Formula, Symmetry, Case, Method, Δz of surface Ni (positive away from the slab center) [Å]
Sr4NiO6, R-3c, "(10-11) surface, ending in half a plane of Ni over O", r²SCAN+U, -0.26